Computed values

| compound | case | method | remark | result |
|---|---|---|---|---|
| formation of cyclo[C(CH₂CH₂)CHCHCHCH]* and H* from adsorbed C5H4Et on Ru(10-11) | - | optB88-vdW//rev-vdW-DF2 | the same calculation in rev-vdW-DF2 missed its lab check | transition-state energy relative to the adsorbed reactant 0.55 eV |
| reaction cod* → cyclo[CH2CH2CHCHCH2CHCHCH]* + H* on Al/Ir-terminated IrAl(110) | cod: 1,5-cyclooctadiene | r2SCAN+rVV10//rev-vdW-DF2 | the same calculation in rev-vdW-DF2 missed its lab check | transition-state energy relative to the adsorbed reactant 0.83 eV; transition-state energy relative to the gas-phase reactant -1.41 eV |
| the reaction C2H4* → 2 CH2* on Si-terminated hexagonal MoSi2(10-11) | - | RPBE//rev-vdW-DF2 | a much lower path may exist | transition-state energy relative to the adsorbed reactant 1.75 eV; transition-state energy relative to the gas-phase reactant 0.86 eV |
| reaction Ti(HN(CH3)2)(NH2)(Cp)* → Ti(NH2)(Cp)* + HN(CH3)2* on N/Ti-terminated TiN(100) | - | optB88-vdW//rev-vdW-DF2 | the same calculation in rev-vdW-DF2 missed its lab check | transition-state energy relative to the adsorbed reactant 0.23 eV |
| CH₃C* → CH₃* + C* on Cu(111) | - | rev-vdW-DF2 | this method missed its lab check | transition-state energy relative to the adsorbed reactant 2.37 eV |
| the reaction CH3NHCH* → CH3NHC* + H* on Mo(110) | - | rev-vdW-DF2 | this method missed its lab check | transition-state energy relative to the adsorbed reactant 0.34 eV |
| dissociation of adsorbed CH₃CCHC(CH₂)O into CH₃CCHCCH₂* and O* on Al-terminated θ-CuAl₂(001) | - | RPBE//rev-vdW-DF2 | - | transition-state energy relative to the adsorbed reactant 0.98 eV |
| (CH₃)₃CNH₂* dissociation to CH₃C(CH₃)CH₃* + NH₂* on β-Mo₂N(001) (Mo/N termination) | - | rev-vdW-DF2 | this method missed its lab check | transition-state energy relative to the adsorbed reactant 1.31 eV; transition-state energy relative to the gas-phase reactant -0.28 eV |
| the reaction SiHCH2CHCH2* → SiCH2CHCH2* + H* on Co/Si-terminated CoSi2(110) | - | RPBE//rev-vdW-DF2 | the surface itself rearranges; the saddle has no imaginary mode on a rigid slab | transition-state energy relative to the adsorbed reactant 0.36 eV |
| the reaction CH3OH* → CH3* + OH* on Ir(111) | - | rev-vdW-DF2 | this method missed its lab check | transition-state energy relative to the adsorbed reactant 2.15 eV; transition-state energy relative to the gas-phase reactant 1.44 eV |
| surface decomposition of PF₂* to PF* + F* on the Si termination of NiSi₂(111) | - | rev-vdW-DF2 | this method missed its lab check | transition-state energy relative to the adsorbed reactant 0.68 eV |
| elementary step C₂H₄* + * → CH₂CH* + H* on W(110) | - | rev-vdW-DF2 | this method missed its lab check | transition-state energy relative to the adsorbed reactant 0.31 eV; transition-state energy relative to the gas-phase reactant -1.57 eV |
| elementary step CCH₂CHC* + * → CCHCHC* + H* on Rh(211) | - | RPBE//rev-vdW-DF2 | - | transition-state energy relative to the adsorbed reactant 0.75 eV |
| the reaction C2* → 2 C* on Al/Co-terminated CoAl(110) | - | optB88-vdW//rev-vdW-DF2 | the same calculation in rev-vdW-DF2 missed its lab check; the program warned about an electronic state; the saddle has no imaginary mode on a rigid slab; the surface itself rearranges | transition-state energy relative to the adsorbed reactant 1.28 eV |
| cyclo[C(CH₂CH₃)(SiCl)CHCHCHCH](ad) → C2H5C5H4(ad) + SiCl(ad) reaction on the Ni termination of δ-Ni₂Si(100) (unit cell with b < a < c) | - | RPBE//rev-vdW-DF2 | a lower path, on which other bonds change too, may exist | transition-state energy relative to the adsorbed reactant 1.01 eV |
| CH₂NH₂* -> CH₂NH* + H* on PtSi(011) with Si termination, in the b < a < c setting | - | rev-vdW-DF2 | this method missed its lab check | transition-state energy relative to the adsorbed reactant 0.93 eV |
| reaction Al(CH3CH(CH2)CH3)3* → Al(CH3CH(CH2)CH3)2* + CH3CH(CH2)CH3* on Al-terminated RuAl(100) | - | rev-vdW-DF2 | this method missed its lab check | transition-state energy relative to the adsorbed reactant 0.57 eV; transition-state energy relative to the gas-phase reactant -0.97 eV |
| surface decomposition of SiH₂I* to SiH₂* + I* on the Si termination of NbSi₂(10-12) | - | RPBE//rev-vdW-DF2 | a bond is so stretched that an adsorbate may be little more than its pieces; the saddle has no imaginary mode on a rigid slab | transition-state energy relative to the adsorbed reactant 0.00 eV |
| decomposition of CH₂CCHCC* to CHCCHCC* and H* on the Sc/Si-terminated (010) surface of ScSi indexed with c < a < b | - | rev-vdW-DF2 | this method missed its lab check | transition-state energy relative to the adsorbed reactant 1.05 eV |
| the reaction Ti(N(CH3)2)* → Ti(CH3NCH2)* + H* on Si/Ti-terminated C54-TiSi2(131) (axes a < b < c) | - | r2SCAN+rVV10//rev-vdW-DF2 | the same calculation in rev-vdW-DF2 missed its lab check; the barrier may be too low, as DFT didn't follow the whole path | transition-state energy relative to the adsorbed reactant 0.60 eV |
| surface decomposition of CH₃NH₂* to CH₂NH₂* + H* on the Al termination of Al₃Ta(110) | - | r2SCAN+rVV10//rev-vdW-DF2 | the same calculation in rev-vdW-DF2 missed its lab check | transition-state energy relative to the adsorbed reactant 1.67 eV; transition-state energy relative to the gas-phase reactant 0.48 eV |
| reaction acac* → CH3C(O)CHC(CH2)O* + H* on Ni/Si-terminated NiSi(010) (axes b < a < c) | acac: acetylacetonate | r2SCAN+rVV10//rev-vdW-DF2 | the same calculation in rev-vdW-DF2 missed its lab check | transition-state energy relative to the adsorbed reactant 1.16 eV |
| Al–Cl bond cleavage (Al(CH₃CH(CH₂)CH₃)3Cl* → Al(CH₃CH(CH₂)CH₃)3* + Cl*) on the Al/Sc termination of Al₃Sc(111) | - | r2SCAN+rVV10//rev-vdW-DF2 | the same calculation in rev-vdW-DF2 missed its lab check; only an estimate, as no saddle converged | transition-state energy relative to the adsorbed reactant 0.20 eV |
| SiH₃N(CH₃)₂(a) → N(CH₃)₂(a) + SiH₃(a) on the (110) face of CsCl-prototype RuSi terminated by both Ru and Si | - | RPBE//rev-vdW-DF2 | the saddle has no imaginary mode on a rigid slab; it probably has a faster way to split | transition-state energy relative to the adsorbed reactant 1.11 eV; transition-state energy relative to the gas-phase reactant 0.23 eV |
| the reaction SiH2OH* → SiHOH* + H* on Si-terminated Mo5Si3(110) | - | rev-vdW-DF2 | this method missed its lab check | transition-state energy relative to the adsorbed reactant 0.60 eV |
| dissociation step SiO(a) → O(a) + Si(a) on IrSi(011) (Si-terminated, b < a < c) | - | optB88-vdW//rev-vdW-DF2 | the same calculation in rev-vdW-DF2 missed its lab check | transition-state energy relative to the adsorbed reactant 1.73 eV; transition-state energy relative to the gas-phase reactant -1.42 eV |
| surface reaction CHNH_ads → CH_ads + NH_ads on TaSi₂(10-12), Si termination | - | r2SCAN+rVV10//rev-vdW-DF2 | the same calculation in rev-vdW-DF2 missed its lab check | transition-state energy relative to the adsorbed reactant 0.59 eV |
| surface decomposition of Al(C₂H₅)Cl* to Al(C₂H₅)* + Cl* on the Al termination of Al₃Ti(110) | - | optB88-vdW//rev-vdW-DF2 | the same calculation in rev-vdW-DF2 missed its lab check; the top lies below the separated reactants or products | transition-state energy relative to the adsorbed reactant 0.23 eV |
| the reaction OH* → H* + O* on Al-terminated γ-TiAl(110) | - | optB88-vdW//rev-vdW-DF2 | the same calculation in rev-vdW-DF2 missed its lab check | transition-state energy relative to the adsorbed reactant 0.53 eV |
| N loss from NHN* to give NH* and N* on N-terminated ε-TaN(10-11) | - | rev-vdW-DF2 | this method missed its lab check | transition-state energy relative to the adsorbed reactant 0.81 eV |